First-principles data

crystal	symmetry	theory	result
TaMn2	P63/mmc	HSEsol	Ta spin moment 0.11 μB; Mn spin moment 3.73 μB
C15 TaV2	Fd-3m	DFT-PBEsol	Ta spin moment 0.00 μB; V spin moment 0.00 μB
tantalum trichloride	C2/m	r2SCAN+rVV10	Ta spin moment 0.00 μB